Relaxed structures from a DFT study of Bi at the coincidence interface of Mo(110) with O-terminated α-quartz SiO2(0001)

They can include metastable forms and reference structures, such as a clean host or a free molecule. Learned potentials proposed many of the starting structures, and made any amorphous part.

A periodic cell (BiMo101O72Si30), relaxed in r2SCAN with the first 35 atoms held:
204
Lattice="-5.4572 7.7176 0 -11.8239 -5.1451 0 0.0711 -0.8247 23.7967" pbc="T T T"
Mo -11.497 -1.322 0.016
Mo -6.066 6.372 0.036
Mo -10.755 -3.882 0.142
Mo -14.227 -1.244 0.085
Mo -3.311 -1.147 0.101
Mo -9.755 1.146 0.109
Mo -10.728 4.047 0.104
Mo -8.928 -1.288 0.152
Mo -15.163 1.236 0.177
Mo -4.249 1.394 0.173
Mo -5.194 3.97 0.153
Si -12.531 -2.792 21.05
Si -7.523 -2.19 21.165
Si -2.848 -1.933 21.163
Si -14.877 1.474 21.179
Si -10.098 1.715 21.177
Si -5.642 1.717 21.191
O -11.284 -2.181 21.86
O -13.486 1.748 22.001
O -7.02 1.66 22.048
O -8.462 -3.113 22.134
O -4.182 -2.129 22.053
O -1.855 1.932 22.136
O -6.837 -1.115 22.19
O -10.925 0.724 22.181
O -9.459 2.805 22.216
O -1.784 -1.354 22.317
O -4.506 1.902 22.337
O -16.039 1.476 22.351
Mo -13.236 3.101 23.634
Mo -7.103 0.399 23.694
Mo -1.542 0.508 23.728
Mo -12.432 0.595 23.664
Mo -7.851 2.904 23.659
Mo -5.852 -2.061 23.792
Mo -11.58 2.622 2.14
Mo -11.575 -5.105 2.208
Mo -9.718 -2.566 2.223
Mo -7.013 -2.51 2.247
Mo -13.317 0.017 2.228
Mo -10.662 0.045 2.241
Mo -7.883 -0.004 2.242
Mo -5.197 0.039 2.206
Mo -14.243 2.588 2.199
Mo -8.788 2.593 2.155
Mo -6.114 2.619 2.202
Mo -3.334 2.597 2.224
Mo -9.707 5.159 2.213
Mo -7.012 5.183 2.208
Mo -12.463 -2.541 2.255
Mo -2.42 0.031 2.28
Mo -4.247 5.176 2.263
Mo -6.069 -1.271 4.443
Mo -9.73 1.325 4.43
Mo -6.993 1.313 4.445
Mo -13.343 3.884 4.447
Mo -10.614 3.88 4.428
Mo -7.902 3.884 4.443
Mo -10.617 -3.836 4.473
Mo -14.259 -1.251 4.482
Mo -11.532 -1.274 4.473
Mo -3.356 -1.254 4.459
Mo -8.822 -1.244 4.458
Mo -15.171 1.319 4.457
Mo -12.441 1.319 4.46
Mo -4.263 1.316 4.467
Mo -1.533 1.315 4.46
Mo -5.173 3.879 4.465
Mo -6.071 6.448 4.476
Mo -11.519 -5.104 6.684
Mo -12.435 -2.536 6.687
Mo -9.701 -2.547 6.687
Mo -6.985 -2.549 6.665
Mo -13.354 0.021 6.684
Mo -10.619 0.037 6.673
Mo -7.887 0.026 6.657
Mo -5.161 0.035 6.674
Mo -2.429 0.026 6.677
Mo -14.264 2.6 6.692
Mo -11.536 2.603 6.68
Mo -8.802 2.612 6.668
Mo -6.073 2.612 6.678
Mo -3.344 2.607 6.693
Mo -9.709 5.167 6.676
Mo -6.98 5.179 6.68
Mo -4.241 5.171 6.707
Mo -10.589 -3.812 8.929
Mo -6.055 -1.288 8.894
Mo -3.351 -1.266 8.908
Mo -11.514 -1.206 8.915
Mo -8.808 -1.234 8.901
Mo -15.154 1.307 8.931
Mo -12.45 1.323 8.888
Mo -9.687 1.336 8.889
Mo -6.995 1.342 8.882
Mo -4.222 1.287 8.895
Mo -1.529 1.283 8.913
Mo -13.354 3.883 8.949
Mo -10.607 3.878 8.93
Mo -7.908 3.906 8.94
Mo -5.155 3.906 8.943
Mo -6.067 6.459 8.875
Mo -14.268 -1.263 8.977
Mo -5.205 0.042 10.949
Mo -11.503 2.504 10.948
Mo -6.994 5.312 10.941
Mo -7.812 -0.001 10.968
Mo -11.461 -5.16 11.056
Mo -7.067 -2.385 11.148
Mo -10.657 0.137 11.109
Mo -5.992 2.441 11.065
Mo -9.526 -2.465 11.226
Mo -2.3 0.045 11.181
Mo -13.366 0.183 11.19
Mo -14.234 2.618 11.164
Mo -3.574 2.56 11.248
Mo -4.289 5.182 11.169
Bi -12.453 -2.492 11.286
Mo -8.785 2.778 11.273
Mo -9.753 4.992 11.274
O -4.051 -0.819 12.477
O -8.944 0.823 12.539
O -10.112 -4.166 12.602
O -14.865 -0.953 12.62
O -12.693 2.955 12.613
O -7.221 2.853 12.741
O -5.826 5.044 12.681
O -5.801 -2.693 12.862
O -10.236 -1.291 12.855
O -0.572 -0.018 12.925
O -2.961 1.369 12.874
O -12.791 0.336 13.161
Si -9.336 -0.254 13.729
Si -3.696 0.201 13.721
Si -11.889 3.804 13.742
Si -6.493 3.969 13.687
Si -11.113 -4.761 13.816
Si -13.783 -0.7 13.87
O -13.028 -2.063 14.287
O -8.04 -0.905 14.448
O -15.699 1.745 14.412
O -10.746 2.956 14.512
O -5.325 3.24 14.523
O -4.973 0.661 14.593
O -2.677 -0.528 14.723
O -7.529 4.633 14.723
O -7.506 -3.425 14.848
O -10.199 0.431 14.895
O -11.502 -3.89 15.122
O -14.438 -0.274 15.278
Si -5.429 1.941 15.471
Si -7.825 -2.033 15.598
Si -10.56 1.808 15.642
Si -8.129 5.84 15.597
Si -12.517 -2.744 15.653
Si -15.325 0.971 15.769
O -4.167 -2.302 16.009
O -6.938 1.718 15.977
O -9.155 -2.191 16.468
O -11.921 1.594 16.457
O -1.936 1.86 16.538
O -4.839 5.548 16.456
O -11.707 -1.747 16.637
O -6.618 -1.674 16.592
O -9.385 2.192 16.684
O -14.493 1.88 16.816
O -4.514 2.219 16.752
O -7.305 6.164 16.943
Si -5.171 -1.962 17.223
Si -7.902 1.919 17.256
Si -10.354 -1.911 17.502
Si -3.122 2.337 17.535
Si -13.062 1.796 17.569
Si -5.834 6.106 17.59
O -4.708 -0.612 17.963
O -11.662 -5.327 18.06
O -14.773 -1.304 18.096
O -7.804 0.581 18.162
O -7.461 3.183 18.163
O -10.595 4.519 18.262
O -10.107 -0.562 18.362
O -12.806 3.173 18.382
O -10.424 -3.127 18.543
O -13.042 0.569 18.614
O -3.22 1.37 18.821
O -5.861 5.148 18.875
Si -10.972 -4.462 19.227
Si -8.783 -0.169 19.211
Si -13.918 -0.607 19.281
Si -4.071 0.08 19.265
Si -11.538 3.665 19.26
Si -6.72 3.9 19.406
O -12.98 -1.724 19.936
O -8.185 -1.516 19.857
O -10.837 2.368 19.901
O -2.998 -0.88 19.974
O -15.206 2.542 20.012
O -5.672 2.939 20.148
O -12.127 -4.162 20.303
O -5.272 0.417 20.3
O -14.848 0.023 20.449
O -6.408 -3.147 20.533
O -8.991 0.806 20.458
O -7.794 4.403 20.503

A periodic cell (BiMo100O72Si30), relaxed in r2SCAN with the first 35 atoms held:
203
Lattice="-5.4572 7.7176 0 -11.8239 -5.1451 0 0.0711 -0.8247 23.7967" pbc="T T T"
Mo -11.497 -1.322 0.016
Mo -6.066 6.372 0.036
Mo -10.755 -3.882 0.142
Mo -14.227 -1.244 0.085
Mo -3.311 -1.147 0.101
Mo -9.755 1.146 0.109
Mo -10.728 4.047 0.104
Mo -8.928 -1.288 0.152
Mo -15.163 1.236 0.177
Mo -4.249 1.394 0.173
Mo -5.194 3.97 0.153
Si -12.531 -2.792 21.05
Si -7.523 -2.19 21.165
Si -2.848 -1.933 21.163
Si -14.877 1.474 21.179
Si -10.098 1.715 21.177
Si -5.642 1.717 21.191
O -11.284 -2.181 21.86
O -13.486 1.748 22.001
O -7.02 1.66 22.048
O -8.462 -3.113 22.134
O -4.182 -2.129 22.053
O -1.855 1.932 22.136
O -6.837 -1.115 22.19
O -10.925 0.724 22.181
O -9.459 2.805 22.216
O -1.784 -1.354 22.317
O -4.506 1.902 22.337
O -16.039 1.476 22.351
Mo -13.236 3.101 23.634
Mo -7.103 0.399 23.694
Mo -1.542 0.508 23.728
Mo -12.432 0.595 23.664
Mo -7.851 2.904 23.659
Mo -5.852 -2.061 23.792
Mo -11.588 2.621 2.142
Mo -11.584 -5.103 2.208
Mo -9.727 -2.566 2.225
Mo -13.323 0.015 2.228
Mo -10.668 0.046 2.242
Mo -7.895 -0.004 2.246
Mo -5.207 0.037 2.205
Mo -14.248 2.587 2.2
Mo -8.798 2.594 2.154
Mo -6.123 2.619 2.201
Mo -3.341 2.594 2.222
Mo -9.718 5.16 2.213
Mo -7.021 5.184 2.204
Mo -12.47 -2.541 2.252
Mo -7.024 -2.511 2.25
Mo -2.43 0.031 2.28
Mo -4.254 5.176 2.26
Mo -6.089 -1.27 4.446
Mo -9.75 1.324 4.438
Mo -7.014 1.316 4.445
Mo -13.358 3.884 4.449
Mo -10.63 3.88 4.433
Mo -7.923 3.885 4.442
Mo -10.633 -3.835 4.468
Mo -14.272 -1.251 4.476
Mo -11.548 -1.282 4.476
Mo -3.372 -1.255 4.455
Mo -8.841 -1.244 4.465
Mo -15.183 1.323 4.454
Mo -12.45 1.316 4.463
Mo -4.28 1.316 4.462
Mo -1.549 1.313 4.464
Mo -5.191 3.881 4.453
Mo -6.087 6.45 4.464
Mo -11.549 -5.108 6.673
Mo -9.733 -2.555 6.696
Mo -7.004 -2.554 6.673
Mo -12.45 -2.539 6.693
Mo -13.367 0.012 6.676
Mo -10.648 0.031 6.704
Mo -7.926 0.018 6.658
Mo -5.188 0.034 6.671
Mo -2.448 0.035 6.684
Mo -14.285 2.595 6.681
Mo -11.56 2.602 6.686
Mo -8.84 2.607 6.669
Mo -6.103 2.604 6.655
Mo -3.364 2.598 6.681
Mo -9.744 5.175 6.676
Mo -7.011 5.177 6.671
Mo -4.271 5.163 6.683
Mo -7.023 1.327 8.82
Mo -10.631 -3.83 8.929
Mo -14.293 -1.28 8.932
Mo -6.109 -1.274 8.886
Mo -8.878 -1.238 8.898
Mo -3.379 -1.227 8.903
Mo -15.184 1.305 8.875
Mo -12.466 1.296 8.88
Mo -9.753 1.303 8.92
Mo -4.26 1.303 8.886
Mo -13.384 3.875 8.939
Mo -7.91 3.915 8.873
Mo -5.182 3.902 8.9
Mo -6.097 6.452 8.864
Mo -11.579 -1.277 9.018
Mo -1.549 1.316 8.98
Mo -10.618 3.889 8.96
Mo -11.498 -5.182 11.009
Mo -13.442 0.042 11.037
Mo -7.929 -0.004 10.991
Mo -5.333 0.095 10.977
Mo -11.698 2.435 11.007
Mo -6.049 2.478 11.04
Mo -7.036 5.3 10.999
Mo -7.156 -2.441 11.057
Mo -3.521 2.534 11.148
Mo -4.318 5.188 11.12
Mo -9.605 -2.533 11.232
Mo -4.19 -2.205 11.183
Mo -10.806 -0.061 11.239
Mo -2.244 0.095 11.187
Mo -14.24 2.555 11.153
Bi -8.908 2.84 11.411
O -10.21 -4.19 12.495
O -14.724 -0.978 12.492
O -11.426 4.528 12.573
O -8.967 0.541 12.674
O -5.75 5.101 12.716
O -4.656 -0.82 12.753
O -12.408 -0.157 12.813
O -0.684 0.187 12.79
O -3.096 1.263 12.763
O -12.878 2.473 12.828
O -10.21 -1.596 12.96
O -6.629 2.635 12.973
Si -11.217 -4.712 13.745
Si -13.597 -0.787 13.717
Si -3.814 0.167 13.737
Si -11.986 3.489 13.723
Si -9.342 -0.52 13.826
Si -6.225 3.96 13.774
O -13.176 -2.187 14.35
O -15.849 1.754 14.32
O -7.996 -1.087 14.518
O -2.682 -0.646 14.542
O -10.742 2.74 14.453
O -7.443 4.544 14.67
O -4.809 0.806 14.809
O -5.056 3.452 14.782
O -7.442 -3.582 14.885
O -14.135 0.041 14.982
O -10.212 0.201 14.982
O -11.554 -3.924 15.109
Si -8.026 5.786 15.504
Si -15.195 1.069 15.625
Si -10.516 1.647 15.633
Si -5.316 2.087 15.62
Si -12.556 -2.8 15.7
Si -7.748 -2.201 15.662
O -6.858 1.842 15.999
O -9.482 5.375 16.057
O -9.088 -2.331 16.532
O -11.848 1.506 16.503
O -4.558 5.534 16.477
O -11.676 -1.803 16.618
O -6.519 -1.811 16.613
O -1.941 1.802 16.627
O -9.334 2.113 16.623
O -14.386 2.015 16.665
O -7.085 6.193 16.745
O -4.535 2.262 17
Si -5.053 -1.992 17.245
Si -7.866 1.913 17.249
Si -10.321 -1.949 17.495
Si -13.024 1.852 17.531
Si -5.676 6.068 17.509
Si -3.081 2.333 17.655
O -4.645 -0.596 17.947
O -11.579 -5.365 18.061
O -14.666 -1.289 18.101
O -7.753 0.558 18.138
O -7.53 3.168 18.209
O -10.066 -0.568 18.303
O -12.73 3.242 18.309
O -10.466 4.527 18.331
O -10.446 -3.11 18.588
O -13.096 0.675 18.635
O -5.833 5.089 18.771
O -3.167 1.386 18.953
Si -10.968 -4.467 19.24
Si -8.762 -0.165 19.184
Si -13.88 -0.56 19.302
Si -4.06 0.085 19.284
Si -11.493 3.687 19.258
Si -6.709 3.894 19.389
O -8.196 -1.508 19.867
O -10.87 2.365 19.922
O -12.935 -1.666 19.968
O -2.999 -0.899 19.968
O -15.193 2.564 20.035
O -5.664 2.933 20.14
O -12.149 -4.164 20.289
O -5.279 0.408 20.303
O -8.997 0.827 20.416
O -6.403 -3.129 20.522
O -14.857 0.024 20.455
O -7.741 4.423 20.514

A periodic cell (BiMo100O72Si30), relaxed in r2SCAN with the first 35 atoms held:
203
Lattice="-5.4572 7.7176 0 -11.8239 -5.1451 0 0.0711 -0.8247 23.7967" pbc="T T T"
Mo -11.497 -1.322 0.016
Mo -6.066 6.372 0.036
Mo -10.755 -3.882 0.142
Mo -14.227 -1.244 0.085
Mo -3.311 -1.147 0.101
Mo -9.755 1.146 0.109
Mo -10.728 4.047 0.104
Mo -8.928 -1.288 0.152
Mo -15.163 1.236 0.177
Mo -4.249 1.394 0.173
Mo -5.194 3.97 0.153
Si -12.531 -2.792 21.05
Si -7.523 -2.19 21.165
Si -2.848 -1.933 21.163
Si -14.877 1.474 21.179
Si -10.098 1.715 21.177
Si -5.642 1.717 21.191
O -11.284 -2.181 21.86
O -13.486 1.748 22.001
O -7.02 1.66 22.048
O -8.462 -3.113 22.134
O -4.182 -2.129 22.053
O -1.855 1.932 22.136
O -6.837 -1.115 22.19
O -10.925 0.724 22.181
O -9.459 2.805 22.216
O -1.784 -1.354 22.317
O -4.506 1.902 22.337
O -16.039 1.476 22.351
Mo -13.236 3.101 23.634
Mo -7.103 0.399 23.694
Mo -1.542 0.508 23.728
Mo -12.432 0.595 23.664
Mo -7.851 2.904 23.659
Mo -5.852 -2.061 23.792
Mo -11.602 2.617 2.139
Mo -11.599 -5.107 2.212
Mo -9.744 -2.565 2.225
Mo -13.338 0.012 2.233
Mo -10.681 0.045 2.243
Mo -7.905 -0.006 2.248
Mo -5.218 0.037 2.207
Mo -14.264 2.588 2.198
Mo -8.811 2.592 2.157
Mo -6.137 2.617 2.204
Mo -3.355 2.594 2.229
Mo -9.731 5.158 2.217
Mo -7.033 5.18 2.213
Mo -12.484 -2.545 2.251
Mo -7.035 -2.514 2.25
Mo -2.445 0.027 2.285
Mo -4.27 5.179 2.263
Mo -9.773 1.321 4.434
Mo -7.039 1.316 4.446
Mo -13.392 3.877 4.444
Mo -10.653 3.881 4.443
Mo -7.945 3.881 4.447
Mo -10.664 -3.836 4.474
Mo -14.301 -1.251 4.476
Mo -11.576 -1.281 4.48
Mo -6.113 -1.273 4.452
Mo -3.399 -1.257 4.463
Mo -8.86 -1.247 4.461
Mo -15.221 1.313 4.465
Mo -12.481 1.318 4.458
Mo -4.309 1.311 4.475
Mo -1.579 1.313 4.472
Mo -5.214 3.872 4.467
Mo -6.117 6.445 4.48
Mo -11.596 -5.115 6.689
Mo -12.513 -2.555 6.711
Mo -9.78 -2.566 6.692
Mo -7.045 -2.552 6.667
Mo -13.418 0.007 6.683
Mo -10.699 0.019 6.681
Mo -7.963 0.018 6.663
Mo -5.23 0.026 6.677
Mo -2.49 0.024 6.694
Mo -14.326 2.599 6.688
Mo -11.603 2.595 6.676
Mo -8.86 2.588 6.683
Mo -6.15 2.607 6.675
Mo -3.417 2.595 6.7
Mo -9.775 5.161 6.678
Mo -7.051 5.173 6.698
Mo -4.305 5.17 6.697
Mo -8.941 -1.256 8.859
Mo -6.164 -1.294 8.89
Mo -3.434 -1.29 8.926
Mo -15.269 1.335 8.914
Mo -12.517 1.298 8.865
Mo -9.797 1.314 8.888
Mo -7.042 1.323 8.921
Mo -4.313 1.306 8.883
Mo -1.577 1.32 8.944
Mo -13.443 3.867 8.94
Mo -10.697 3.874 8.919
Mo -5.243 3.951 8.934
Mo -6.149 6.466 8.911
Mo -10.699 -3.824 8.964
Mo -14.35 -1.276 8.966
Mo -11.623 -1.269 9.016
Mo -8.001 3.903 8.952
Mo -8.103 -0.001 10.897
Mo -11.591 2.471 10.945
Mo -6.099 2.701 10.926
Mo -2.49 0 10.977
Mo -11.651 -5.144 11.115
Mo -7.171 -2.407 11.054
Mo -13.537 0.1 11.06
Mo -14.276 2.575 11.143
Mo -9.636 -2.466 11.216
Mo -10.885 -0.061 11.223
Mo -3.563 2.501 11.159
Mo -9.035 2.599 11.198
Mo -9.829 4.958 11.238
Mo -4.368 5.205 11.157
Mo -7.067 5.289 11.215
Bi -5.416 0.058 11.418
O -10.066 -4.04 12.525
O -14.724 -1.057 12.507
O -7.382 3.429 12.504
O -3.106 -1.398 12.697
O -8.722 0.935 12.698
O -2.874 1.187 12.741
O -12.701 2.706 12.715
O -5.925 -2.758 12.801
O -12.453 -0.13 12.8
O -10.108 -1.271 12.876
O -5.639 5.17 12.869
O -0.45 0.16 13.016
Si -13.571 -0.887 13.707
Si -3.223 -0.068 13.722
Si -11.952 3.734 13.73
Si -6.388 4.002 13.699
Si -10.941 -4.638 13.825
Si -9.246 -0.192 13.755
O -5.387 2.83 14.153
O -13.02 -2.259 14.324
O -15.502 1.843 14.314
O -8 -0.869 14.534
O -4.641 0.346 14.48
O -10.745 3.042 14.575
O -7.613 -3.448 14.777
O -10.219 0.478 14.848
O -2.28 -0.501 14.956
O -14.154 -0.156 15.016
O -7.206 4.562 14.957
O -11.22 -3.811 15.185
Si -5.171 1.675 15.27
Si -7.759 -2.064 15.6
Si -15.09 1.009 15.617
Si -10.395 1.868 15.643
Si -12.334 -2.757 15.7
Si -7.844 5.812 15.754
O -6.558 1.458 16.055
O -9.361 5.404 16.08
O -4.1 2.24 16.324
O -6.422 -1.815 16.443
O -4.588 5.569 16.356
O -11.548 -1.622 16.544
O -9.037 2.191 16.459
O -8.985 -2.156 16.617
O -13.42 -3.343 16.744
O -11.61 1.679 16.666
O -14.244 1.883 16.67
O -7.063 6.101 17.119
Si -5.032 -2.041 17.196
Si -7.639 1.848 17.194
Si -10.274 -1.835 17.518
Si -2.963 2.311 17.454
Si -12.917 1.816 17.582
Si -5.528 6.05 17.591
O -14.684 -1.319 18.021
O -4.699 -0.68 17.982
O -11.375 -5.387 18.07
O -7.228 3.141 18.086
O -7.715 0.559 18.171
O -10.514 4.433 18.233
O -10.07 -0.478 18.371
O -12.808 3.203 18.413
O -10.454 -3.044 18.556
O -12.999 0.573 18.604
O -3.329 1.391 18.721
O -5.561 5.052 18.847
Si -13.9 -0.596 19.246
Si -8.737 -0.129 19.219
Si -10.902 -4.41 19.251
Si -4.095 0.083 19.256
Si -11.514 3.679 19.261
Si -6.591 3.923 19.356
O -8.215 -1.496 19.885
O -10.873 2.368 19.931
O -13.002 -1.705 19.963
O -3.011 -0.797 20.041
O -15.155 2.649 20.105
O -5.633 2.973 20.21
O -12.137 -4.145 20.252
O -5.312 0.433 20.268
O -14.861 0.067 20.374
O -8.954 0.869 20.442
O -7.735 4.494 20.361
O -6.373 -3.082 20.496

A periodic cell (BiMo100O72Si30), relaxed in r2SCAN with the first 35 atoms held:
203
Lattice="-5.4572 7.7176 0 -11.8239 -5.1451 0 0.0711 -0.8247 23.7967" pbc="T T T"
Mo -11.497 -1.322 0.016
Mo -6.066 6.372 0.036
Mo -10.755 -3.882 0.142
Mo -14.227 -1.244 0.085
Mo -3.311 -1.147 0.101
Mo -9.755 1.146 0.109
Mo -10.728 4.047 0.104
Mo -8.928 -1.288 0.152
Mo -15.163 1.236 0.177
Mo -4.249 1.394 0.173
Mo -5.194 3.97 0.153
Si -12.531 -2.792 21.05
Si -7.523 -2.19 21.165
Si -2.848 -1.933 21.163
Si -14.877 1.474 21.179
Si -10.098 1.715 21.177
Si -5.642 1.717 21.191
O -11.284 -2.181 21.86
O -13.486 1.748 22.001
O -7.02 1.66 22.048
O -8.462 -3.113 22.134
O -4.182 -2.129 22.053
O -1.855 1.932 22.136
O -6.837 -1.115 22.19
O -10.925 0.724 22.181
O -9.459 2.805 22.216
O -1.784 -1.354 22.317
O -4.506 1.902 22.337
O -16.039 1.476 22.351
Mo -13.236 3.101 23.634
Mo -7.103 0.399 23.694
Mo -1.542 0.508 23.728
Mo -12.432 0.595 23.664
Mo -7.851 2.904 23.659
Mo -5.852 -2.061 23.792
Mo -11.584 2.623 2.139
Mo -11.579 -5.102 2.208
Mo -9.724 -2.563 2.225
Mo -7.016 -2.508 2.248
Mo -13.32 0.02 2.23
Mo -10.665 0.047 2.242
Mo -7.886 -0.002 2.243
Mo -5.198 0.042 2.206
Mo -14.247 2.591 2.198
Mo -8.792 2.594 2.155
Mo -6.116 2.62 2.202
Mo -3.337 2.6 2.224
Mo -9.711 5.162 2.209
Mo -7.016 5.185 2.211
Mo -12.467 -2.54 2.253
Mo -2.424 0.034 2.281
Mo -4.25 5.18 2.263
Mo -6.074 -1.269 4.443
Mo -9.737 1.326 4.429
Mo -7 1.319 4.445
Mo -13.351 3.889 4.442
Mo -10.617 3.881 4.431
Mo -7.905 3.89 4.435
Mo -10.63 -3.831 4.476
Mo -11.54 -1.269 4.477
Mo -14.264 -1.247 4.481
Mo -8.828 -1.24 4.459
Mo -3.363 -1.249 4.461
Mo -15.183 1.326 4.46
Mo -12.446 1.321 4.457
Mo -4.269 1.319 4.47
Mo -1.541 1.319 4.463
Mo -5.177 3.882 4.465
Mo -6.078 6.451 4.474
Mo -11.543 -5.09 6.687
Mo -12.451 -2.527 6.7
Mo -9.709 -2.545 6.68
Mo -6.994 -2.537 6.658
Mo -13.368 0.033 6.677
Mo -10.639 0.025 6.686
Mo -7.893 0.025 6.653
Mo -5.164 0.046 6.671
Mo -2.425 0.04 6.693
Mo -14.266 2.606 6.691
Mo -11.551 2.607 6.665
Mo -8.809 2.61 6.659
Mo -6.088 2.621 6.671
Mo -3.347 2.616 6.704
Mo -9.71 5.175 6.671
Mo -6.989 5.187 6.683
Mo -4.252 5.181 6.698
Mo -10.621 -3.802 8.921
Mo -11.561 -1.291 8.867
Mo -6.057 -1.277 8.893
Mo -8.812 -1.245 8.9
Mo -3.353 -1.244 8.919
Mo -15.194 1.341 8.895
Mo -12.451 1.322 8.904
Mo -6.988 1.345 8.873
Mo -4.217 1.289 8.884
Mo -9.691 1.36 8.855
Mo -13.38 3.901 8.925
Mo -10.619 3.912 8.893
Mo -7.93 3.914 8.943
Mo -5.169 3.923 8.938
Mo -6.091 6.468 8.897
Mo -14.289 -1.253 8.971
Mo -1.524 1.332 9.025
Mo -5.194 0.032 10.945
Mo -11.512 2.651 10.913
Mo -11.485 -5.081 11.03
Mo -7.764 0.049 11.014
Mo -5.979 2.514 10.992
Mo -7.026 5.32 11.009
Mo -7.029 -2.433 11.098
Mo -14.257 2.624 11.149
Mo -8.874 2.662 11.142
Bi -10.737 0.035 11.231
Mo -2.258 0.121 11.199
Mo -13.559 0.221 11.169
Mo -3.547 2.544 11.216
Mo -9.755 5.067 11.25
Mo -4.292 5.232 11.158
Mo -9.458 -2.415 11.366
O -10.208 -4.143 12.509
O -14.85 -1.052 12.541
O -4.081 -0.811 12.497
O -7.248 3.215 12.513
O -12.716 2.946 12.631
O -0.646 0.165 12.839
O -8.396 0.721 12.823
O -5.757 5.24 12.751
O -5.794 -2.719 12.86
O -2.972 1.393 12.857
O -12.872 0.304 13.096
O -9.601 -1.683 13.258
Si -3.699 0.221 13.716
Si -6.466 4.103 13.653
Si -11.17 -4.706 13.775
Si -13.804 -0.765 13.82
Si -11.873 3.776 13.752
Si -8.955 -0.35 13.919
O -12.989 -2.07 14.263
O -15.736 1.786 14.332
O -5.359 3.216 14.401
O -10.718 2.887 14.465
O -4.965 0.679 14.598
O -2.678 -0.513 14.718
O -7.499 4.671 14.744
O -7.43 -3.448 14.905
O -7.728 -0.817 14.874
O -10.071 0.367 14.855
O -11.538 -3.921 15.134
O -14.535 -0.307 15.177
Si -5.443 1.975 15.432
Si -12.514 -2.735 15.648
Si -10.512 1.726 15.584
Si -8.13 5.868 15.613
Si -15.341 0.991 15.681
Si -7.733 -2.137 15.796
O -4.158 -2.312 16.034
O -6.941 1.783 15.959
O -11.892 1.469 16.37
O -4.858 5.601 16.394
O -9.146 -2.311 16.526
O -1.948 1.889 16.522
O -11.689 -1.755 16.632
O -14.447 1.854 16.718
O -9.393 2.165 16.675
O -4.52 2.299 16.698
O -6.61 -1.961 16.923
O -7.309 6.207 16.957
Si -7.905 1.916 17.242
Si -5.076 -2.065 17.339
Si -10.348 -1.925 17.515
Si -13.015 1.76 17.482
Si -3.14 2.368 17.509
Si -5.823 6.12 17.573
O -4.661 -0.658 17.994
O -11.631 -5.333 18.074
O -14.774 -1.282 18.084
O -7.776 0.568 18.135
O -7.477 3.172 18.169
O -10.086 -0.552 18.332
O -12.699 3.155 18.254
O -10.38 4.431 18.389
O -10.468 -3.095 18.605
O -13.043 0.578 18.584
O -3.252 1.392 18.788
O -5.842 5.123 18.829
Si -8.771 -0.153 19.194
Si -11.505 3.632 19.245
Si -10.975 -4.459 19.252
Si -13.909 -0.596 19.266
Si -4.056 0.09 19.275
Si -6.717 3.897 19.39
O -12.985 -1.724 19.933
O -8.218 -1.49 19.891
O -2.97 -0.837 20.009
O -10.931 2.316 19.951
O -15.193 2.559 20.025
O -5.675 2.942 20.15
O -12.14 -4.179 20.325
O -5.269 0.42 20.299
O -14.839 0.032 20.437
O -8.978 0.862 20.413
O -6.442 -3.141 20.473
O -7.782 4.42 20.488
